At the DFT-HSE06 level, Sr2CaMoN4 (Pmn21) shows a theoretical VBM–CBM gap of 3.1 eV.
According to DFT-r2SCAN, monoclinic In$_5$Ir$_2$Sc$_4$ (P2/m) has a theoretical VBM–CBM gap of 0.0 eV.
According to r2SCAN+rVV10, cubic YCa$_6$Te$_8$ (Fm-3m) has a theoretical VBM–CBM gap of 0.0 eV.
According to r2SCAN+rVV10, monoclinic NiKAs (C2/m) has a theoretical VBM–CBM gap of 0.0 eV.
At the DFT-HSE06 level, tetragonal RhGaCuSe$_4$ (P4$_1$22) shows a theoretical VBM–CBM gap of 0.0 eV.
At the r2SCAN+U level, Co2Nb2O7 (C2/m) shows a theoretical VBM–CBM gap of 2.9 eV.
According to DFT-HSE06, hexagonal PuCeCl$_6$ (P-6) has a theoretical VBM–CBM gap of 3.3 eV.
At the DFT-HSE06 level, cubic sodium polonide (Na$_2$Po) (Fm-3m) shows a theoretical VBM–CBM gap of 2.0 eV.
According to r2SCAN+U, orthorhombic Fe$_6$Mn$_2$CaSr$_7$O$_{24}$ (Amm2) has a theoretical VBM–CBM gap of 0.0 eV.
At the DFT-HSE06 level, tetragonal MnAg$_3$S$_4$ (I-42m) shows a theoretical VBM–CBM gap of 0.0 eV.
According to DFT-HSE06, Cd2(OH)3Cl (Pnma) has a theoretical VBM–CBM gap of 3.8 eV.
According to DFT-HSE06, AuKCl2 (R-3m) has a theoretical VBM–CBM gap of 5.0 eV.
At the DFT-HSE06 level, EuCmV2O8 (I-4m2) shows a theoretical VBM–CBM gap of 3.1 eV.
According to DFT-HSE06, rhombohedral HfIn$_3$Y$_3$Se$_8$ (R-3m) has a theoretical VBM–CBM gap of 0.6 eV.
At the DFT-HSE06 level, pyrite-type MgSe$_2$ (Pa-3) shows a theoretical VBM–CBM gap of 2.6 eV.
According to DFT-r2SCAN, tetragonal WZr$_2$Si$_2$ (P4/mbm) has a theoretical VBM–CBM gap of 0.0 eV.